Simulation summary

transition-state theory on r2SCAN+rVV10 (no better than guessing on published processes) gives the initial uptake of (cyclopentadienyl)tris(dimethylamido)hafnium after the inhibitor isopropanol (100 Pa; a layer with a one-molecule gap in each cell wherever it stays) on clean W(110) vs. amorphous SiO2 with 4.1 OH/nm² (at 10 Pa precursor) (remark: this method missed its lab check on sticking probabilities; first steps on ideal surfaces, not a film's selectivity; one patch of a glass that a learned potential made; the slab has a lower form; this approach missed its lab check on selectivity; uptake on SiO2 is rough; uptake on W(110) is rough) a lg of the substrate-to-substrate uptake rate ratio, W(110) divided by SiO2, T = 150 °C of -12.6, a lg of the substrate-to-substrate uptake rate ratio, W(110) divided by SiO2, T = 250 °C of -12.3 and a lg of the substrate-to-substrate uptake rate ratio, W(110) divided by SiO2, T = 350 °C of -12.1.